Q: What does PET-MAD-S 1.6 (machine-learned potential) give for SrLaCdIn [F4̄3m, cubic]?
A: The v_L (polycrystal) is 3.433 km/s, the isotropic aggregate V_S is 1.939 km/s and the elastic-constant Debye temperature T_D is 204.1 K.

Task: estimate the PBEsol result for ordered La₂Se₀.₅S₁.₅Po [Cm, monoclinic].
Answer: v_L (polycrystal) 3.675 km/s, isotropic aggregate V_S 1.885 km/s and elastic-constant Debye temperature T_D 201.1 K

Q: What does PET-OMat-S (machine-learned potential) give for MoCr₂Al [Fm3̄m, cubic]?
A: The v_L (polycrystal) is 6.510 km/s, the isotropic aggregate V_S is 3.890 km/s and the elastic-constant Debye temperature T_D is 535.4 K.

Q: What does rVV10 give for ordered SnPtS₂Te₁.₅Se₀.₅ [Cm, monoclinic]?
A: The v_L (polycrystal) is 3.088 km/s, the isotropic aggregate V_S is 1.730 km/s and the elastic-constant Debye temperature T_D is 194.9 K.

Q: What does PBEsol give for ordered CaIn₂Si₀.₅Ge₁.₅ [Cm, monoclinic]?
A: The v_L (polycrystal) is 4.016 km/s, the isotropic aggregate V_S is 2.243 km/s and the elastic-constant Debye temperature T_D is 257.0 K.

Q: What does PBEsol give for Mg₂Y₆Ga₃Si [I4mm, tetragonal]?
A: The v_L (polycrystal) is 4.486 km/s, the isotropic aggregate V_S is 2.418 km/s and the elastic-constant Debye temperature T_D is 282.1 K.

Task: estimate the PBEsol result for YZrAg₄ [Cmmm, orthorhombic].
Answer: v_L (polycrystal) 4.207 km/s, isotropic aggregate V_S 2.010 km/s and elastic-constant Debye temperature T_D 250.7 K

Task: estimate the r2SCAN result for ordered InP₀.₈As₀.₂ [Imm2, orthorhombic].
Answer: v_L (polycrystal) 4.760 km/s, isotropic aggregate V_S 2.618 km/s and elastic-constant Debye temperature T_D 292.2 K